- orthorhombic ScAlTe$_3$ [Ama2]: r2SCAN+rVV10 CB effective mass m$_n$* within the layers 0.49 m_e, n-type DOS effective mass 1.7 m_e, conduction band effective density of states N$_c$ at 300 K 5.4e+19 cm^-3, gap to the next-higher conduction band 0.00 eV, m$_h$* 0.38 m_e, hole effective mass parallel to the layers 0.27 m_e
- monoclinic BiHgO$_2$Br [P2$_1$/m]: r2SCAN+rVV10 CB effective mass m$_n$* within the layers 1.2 m_e, n-type DOS effective mass 0.80 m_e, conduction band effective density of states N$_c$ at 300 K 1.8e+19 cm^-3, gap to the next-higher conduction band 1.14 eV, m$_h$* 2.1 m_e, hole effective mass parallel to the layers 2.2 m_e
- monoclinic SnSiS$_3$ [P2$_1$/c]: r2SCAN+rVV10 CB effective mass m$_n$* within the layers 0.73 m_e, n-type DOS effective mass 1.1 m_e, conduction band effective density of states N$_c$ at 300 K 2.8e+19 cm^-3, gap to the next-higher conduction band 0.50 eV, m$_h$* 1.1 m_e, hole effective mass parallel to the layers 0.82 m_e
- orthorhombic DyYS$_2$Br$_2$ [Pmm2]: r2SCAN+rVV10 CB effective mass m$_n$* within the layers 0.78 m_e, n-type DOS effective mass 1.0 m_e, conduction band effective density of states N$_c$ at 300 K 2.5e+19 cm^-3, gap to the next-higher conduction band 0.15 eV, m$_h$* 0.58 m_e, hole effective mass parallel to the layers 0.39 m_e
- C8H6CdCl2N4 [Cmcm]: r2SCAN+rVV10 CB effective mass m$_n$* within the layers 3.3 m_e, n-type DOS effective mass 5.5 m_e, conduction band effective density of states N$_c$ at 300 K 3.2e+20 cm^-3, gap to the next-higher conduction band 0.46 eV, m$_h$* 4.2 m_e, hole effective mass parallel to the layers 3.3 m_e
- triclinic C$_{10}$H$_6$N$_4$O$_5$Zn [P$\bar{1}$]: r2SCAN+rVV10 CB effective mass m$_n$* within the layers 21 m_e, n-type DOS effective mass 12 m_e, conduction band effective density of states N$_c$ at 300 K 1.1e+21 cm^-3, gap to the next-higher conduction band 0.08 eV, m$_h$* 8.5 m_e, hole effective mass parallel to the layers 7.5 m_e
- monoclinic CdAtBr [P2$_1$/m]: r2SCAN+rVV10 CB effective mass m$_n$* within the layers 0.21 m_e, n-type DOS effective mass 0.22 m_e, conduction band effective density of states N$_c$ at 300 K 2.5e+18 cm^-3, gap to the next-higher conduction band 0.73 eV, m$_h$* 0.60 m_e, hole effective mass parallel to the layers 0.46 m_e
- monoclinic Na$_2$PoO$_2$(OH)$_4$ [C2/c]: r2SCAN+rVV10 CB effective mass m$_n$* within the layers 0.68 m_e, n-type DOS effective mass 0.65 m_e, conduction band effective density of states N$_c$ at 300 K 1.3e+19 cm^-3, gap to the next-higher conduction band 0.87 eV, m$_h$* 13 m_e, hole effective mass parallel to the layers 27 m_e
- triclinic ScPuBr$_4$ [P$\bar{1}$]: r2SCAN+rVV10 CB effective mass m$_n$* within the layers 1.0 m_e, n-type DOS effective mass 1.9 m_e, conduction band effective density of states N$_c$ at 300 K 6.8e+19 cm^-3, spacing of the two lowest conduction bands in the spin channel of the CBM 0.10 eV, m$_h$* 6.1 m_e, hole effective mass parallel to the layers 4.0 m_e
- monoclinic PtCr$_2$O$_8$ [C2/m]: r2SCAN+rVV10 CB effective mass m$_n$* within the layers 0.91 m_e, n-type DOS effective mass 2.3 m_e, conduction band effective density of states N$_c$ at 300 K 8.5e+19 cm^-3, gap to the next-higher conduction band 0.57 eV, m$_h$* 2.2 m_e, hole effective mass parallel to the layers 1.9 m_e
- AuSeO3 [P-1]: r2SCAN+rVV10 CB effective mass m$_n$* within the layers 1.8 m_e, n-type DOS effective mass 4.3 m_e, conduction band effective density of states N$_c$ at 300 K 2.3e+20 cm^-3, gap to the next-higher conduction band 2.47 eV, m$_h$* 0.89 m_e, hole effective mass parallel to the layers 0.61 m_e
- monoclinic InNF [C2/m]: r2SCAN+rVV10 CB effective mass m$_n$* within the layers 0.42 m_e, n-type DOS effective mass 1.5 m_e, conduction band effective density of states N$_c$ at 300 K 4.6e+19 cm^-3, gap to the next-higher conduction band 0.03 eV, m$_h$* 1.2 m_e, hole effective mass parallel to the layers 0.80 m_e
- Co(OH)2 [C2/m]: r2SCAN+U+rVV10 CB effective mass m$_n$* within the layers 0.42 m_e, n-type DOS effective mass 0.43 m_e, conduction band effective density of states N$_c$ at 300 K 7.1e+18 cm^-3, spacing of the two lowest conduction bands in the spin channel of the CBM 0.26 eV, m$_h$* 2.0 m_e, hole effective mass parallel to the layers 1.3 m_e
- monoclinic MgCo$_2$Mn$_4$O$_{12}$ [C2]: r2SCAN+U+rVV10 CB effective mass m$_n$* within the layers 1.9 m_e, n-type DOS effective mass 2.4 m_e, conduction band effective density of states N$_c$ at 300 K 9e+19 cm^-3, spacing of the two lowest conduction bands in the spin channel of the CBM 0.02 eV, energy of the opposite-spin conduction band minimum above the CBM 0.61 eV, m$_h$* 4.7 m_e
- monoclinic Pb$_2$MgO$_2$Cl$_2$ [C2/m]: r2SCAN+rVV10 CB effective mass m$_n$* within the layers 0.35 m_e, n-type DOS effective mass 0.76 m_e, conduction band effective density of states N$_c$ at 300 K 1.7e+19 cm^-3, gap to the next-higher conduction band 0.67 eV, m$_h$* 2.4 m_e, hole effective mass parallel to the layers 3.4 m_e
- monoclinic C$_{13}$H$_8$CuN$_7$S [P2$_1$/m]: r2SCAN+rVV10 CB effective mass m$_n$* within the layers 28 m_e, n-type DOS effective mass 15 m_e, conduction band effective density of states N$_c$ at 300 K 1.4e+21 cm^-3, gap to the next-higher conduction band 0.00 eV, m$_h$* 1.7 m_e, hole effective mass parallel to the layers 1.2 m_e
- monoclinic GeNTe [C2/m]: r2SCAN+rVV10 CB effective mass m$_n$* within the layers 0.082 m_e, n-type DOS effective mass 1.4 m_e, conduction band effective density of states N$_c$ at 300 K 4e+19 cm^-3, gap to the next-higher conduction band 0.00 eV, m$_h$* 0.068 m_e, hole effective mass parallel to the layers 0.045 m_e
- monoclinic Bi(NO$_3$)$_3$ [P2$_1$/c]: r2SCAN+rVV10 CB effective mass m$_n$* within the layers 4.8 m_e, n-type DOS effective mass 11 m_e, conduction band effective density of states N$_c$ at 300 K 8.7e+20 cm^-3, gap to the next-higher conduction band 0.00 eV, m$_h$* 8.6 m_e, hole effective mass parallel to the layers 6.3 m_e
- CaAtBr [C2/m]: r2SCAN+rVV10 CB effective mass m$_n$* within the layers 0.69 m_e, n-type DOS effective mass 1.8 m_e, conduction band effective density of states N$_c$ at 300 K 5.8e+19 cm^-3, gap to the next-higher conduction band 0.00 eV, m$_h$* 1.1 m_e, hole effective mass parallel to the layers 0.79 m_e
- triclinic SnSO$_4$ [P$\bar{1}$]: r2SCAN+rVV10 CB effective mass m$_n$* within the layers 2.2 m_e, n-type DOS effective mass 2.0 m_e, conduction band effective density of states N$_c$ at 300 K 7.3e+19 cm^-3, gap to the next-higher conduction band 0.18 eV, m$_h$* 1.0 m_e, hole effective mass parallel to the layers 1.5 m_e
- YCuGeSe3 [Cmcm]: DFT (r2SCAN) CB effective mass m$_n$* within the layers 0.63 m_e, n-type DOS effective mass 0.74 m_e, conduction band effective density of states N$_c$ at 300 K 1.6e+19 cm^-3, gap to the next-higher conduction band 0.52 eV, m$_h$* 0.86 m_e, hole effective mass parallel to the layers 0.58 m_e
- monoclinic AsO$_2$ [P2$_1$/m]: r2SCAN+rVV10 CB effective mass m$_n$* within the layers 0.59 m_e, n-type DOS effective mass 2.9 m_e, conduction band effective density of states N$_c$ at 300 K 1.2e+20 cm^-3, gap to the next-higher conduction band 0.00 eV, m$_h$* 0.89 m_e, hole effective mass parallel to the layers 0.68 m_e
- monoclinic BiCdI [P2$_1$/m]: r2SCAN+rVV10 CB effective mass m$_n$* within the layers 0.19 m_e, n-type DOS effective mass 0.34 m_e, conduction band effective density of states N$_c$ at 300 K 5e+18 cm^-3, gap to the next-higher conduction band 0.75 eV, m$_h$* 0.60 m_e, hole effective mass parallel to the layers 0.69 m_e
- monoclinic NiTeO$_4$ [P2/m]: r2SCAN+U+rVV10 CB effective mass m$_n$* within the layers 0.46 m_e, n-type DOS effective mass 0.49 m_e, conduction band effective density of states N$_c$ at 300 K 8.6e+18 cm^-3, spacing of the two lowest conduction bands in the spin channel of the CBM 1.20 eV, m$_h$* 3.1 m_e, hole effective mass parallel to the layers 2.1 m_e
- Pb2MgBr6 [C2/m]: r2SCAN+rVV10 CB effective mass m$_n$* within the layers 0.52 m_e, n-type DOS effective mass 0.79 m_e, conduction band effective density of states N$_c$ at 300 K 1.8e+19 cm^-3, gap to the next-higher conduction band 0.55 eV, m$_h$* 0.99 m_e, hole effective mass parallel to the layers 0.95 m_e
- monoclinic PbIn$_2$PaCl$_8$ [P2/m]: r2SCAN+rVV10 CB effective mass m$_n$* within the layers 49 m_e, n-type DOS effective mass 10 m_e, conduction band effective density of states N$_c$ at 300 K 8e+20 cm^-3, spacing of the two lowest conduction bands in the spin channel of the CBM 0.00 eV, energy of the opposite-spin conduction band minimum above the CBM 0.31 eV, effective hole mass for density of states calculations 16 m_e
- monoclinic HoIBr$_2$ [C2/m]: r2SCAN+rVV10 CB effective mass m$_n$* within the layers 0.80 m_e, n-type DOS effective mass 0.91 m_e, conduction band effective density of states N$_c$ at 300 K 2.2e+19 cm^-3, gap to the next-higher conduction band 0.37 eV, m$_h$* 1.3 m_e, hole effective mass parallel to the layers 1.7 m_e
- monoclinic Ca(OH)At [C2/m]: DFT (r2SCAN) CB effective mass m$_n$* within the layers 0.27 m_e, n-type DOS effective mass 0.26 m_e, conduction band effective density of states N$_c$ at 300 K 3.4e+18 cm^-3, gap to the next-higher conduction band 1.59 eV, m$_h$* 0.76 m_e, hole effective mass parallel to the layers 0.54 m_e
- Nd(HSeO3)(SeO3)·2H2O [P212121]: r2SCAN+rVV10 CB effective mass m$_n$* within the layers 3.7 m_e, n-type DOS effective mass 4.4 m_e, conduction band effective density of states N$_c$ at 300 K 2.3e+20 cm^-3, gap to the next-higher conduction band 0.00 eV, m$_h$* 6.5 m_e, hole effective mass parallel to the layers 7.0 m_e
- orthorhombic NaAs$_4$O$_6$Br [Pnma]: r2SCAN+rVV10 CB effective mass m$_n$* within the layers 0.85 m_e, n-type DOS effective mass 1.7 m_e, conduction band effective density of states N$_c$ at 300 K 5.5e+19 cm^-3, gap to the next-higher conduction band 0.00 eV, m$_h$* 1.8 m_e, hole effective mass parallel to the layers 1.3 m_e
- ZrSe2I2 [C2/m]: r2SCAN+rVV10 CB effective mass m$_n$* within the layers 1.5 m_e, n-type DOS effective mass 2.4 m_e, conduction band effective density of states N$_c$ at 300 K 9.1e+19 cm^-3, gap to the next-higher conduction band 0.51 eV, m$_h$* 2.2 m_e, hole effective mass parallel to the layers 2.2 m_e
- triclinic MgHg$_2$Cl$_6$ [P$\bar{1}$]: r2SCAN+rVV10 CB effective mass m$_n$* within the layers 0.50 m_e, n-type DOS effective mass 0.51 m_e, conduction band effective density of states N$_c$ at 300 K 9.1e+18 cm^-3, gap to the next-higher conduction band 0.55 eV, m$_h$* 1.9 m_e, hole effective mass parallel to the layers 1.4 m_e